Computed values

With G0W0@r2SCAN (with r2SCAN's spin-orbit coupling added), we obtain for zircon-type lutetium orthophosphate a computed least direct gap by G0W0 with spin-orbit coupling of 9.23 eV and a computed excess of the least direct gap over the band gap by G0W0 with spin-orbit coupling of 0.02 eV.
With r2SCAN+rVV10, we obtain for CuCrSe2 (copper chromium diselenide) (R3m, rhombohedral) a largest atomic moment of 2.93 μB, a magnetisation of 0.00 T and a lead of parallel spins over the best other order of -3 meV per magnetic atom.
Calculations on In2Ga2SnTe4 (C2) (temperature: 600, bands: hse06, carriers: electrons, doping: 19) with perturbation theory (r2SCAN) yield an electronic permittivity, as AMSET was given it of 10.6.
With r2SCAN+rVV10, we obtain for (ClF2)(BF4) (difluorochloronium tetrafluoroborate) (Amm2, orthorhombic) a magnetic moment of 0.00 μB per atom.
With DFT (PBEsol), we obtain for YZr6NbN8 (Fm-3m, cubic) a volume of 11.8 Å³ per atom.
Calculations on the (1 1 -2) surface plane of AcInBiSb (P21/m, monoclinic) with r2SCAN meta-GGA yield a surface energy of 0.52 J/m².
Calculations on the (11-20) surface plane of LiZr3Co3SnBi2 (P3m1, trigonal) (nonmagnetic calculation) with r2SCAN+rVV10 yield a surface energy of 1.84 J/m².
Calculations on LaNiC (P42/mmc, tetragonal) (compare: mixture) with RPBE against the same mixture relaxed again yield an energy in RPBE above the mixture of its competing phases of -2 meV per atom.
With Boltzmann equation in r2SCAN, we obtain for RbBaSb (P63/mmc) (temperature: 300) a mean lattice thermal conductivity in r2SCAN at 300 K of 0.98 W/(m K), a lattice thermal conductivity in its worst direction at 300 K by the Boltzmann equation in r2SCAN of 0.96 W/(m K), a ratio of the best direction's lattice thermal conductivity to the worst's at 300 K by the Boltzmann equation in r2SCAN of 1.05, a mean width of the phonons, as a share of their frequency, at 300 K by the Boltzmann equation in r2SCAN of 3.60 % and a share of the lattice thermal conductivity that is tunnelling between modes at 300 K by the Boltzmann equation in r2SCAN of 9.00 %.
With DFT (PBEsol), we obtain for K2Au3 (Immm, orthorhombic) a bulk modulus of 41 GPa.
Calculations on Ba4As3 (I-43d, cubic) with r2SCAN+rVV10 yield a volume of 34.8 Å³ per atom.
With HSE06 hybrid DFT, we obtain for SrZnBiH (P3m1, trigonal) a formation energy of -0.59 eV per atom.
Measurements on ScAs (Fm-3m) find a cohesive energy of 945 kJ/mol (heats of formation). Calculations on rock-salt scandium arsenide (nonmagnetic calculation) with r2SCAN meta-GGA yield a density of 4.85 g/cm³, a cohesive energy of 5.04 eV/atom and a states at Fermi level of 0.107 per eV per atom.
With HSE06 hybrid DFT, we obtain for ThSiC2 (I-42d, tetragonal) a computed band gap of 0.89 eV.
With r2SCANh, we obtain for Au2GaAlS4 (P2/m, monoclinic) a computed band gap of 1.48 eV.
With Boltzmann equation in r2SCAN, we obtain for PbP2N4 (Ama2, orthorhombic) (temperature: 300) a mean lattice thermal conductivity in r2SCAN at 300 K of 13.5 W/(m K), a mean width of the phonons, as a share of their frequency, in r2SCAN at 300 K of 1.0 % and a share of the lattice thermal conductivity that is tunnelling between modes at 300 K by the Boltzmann equation in r2SCAN of 2.52 %.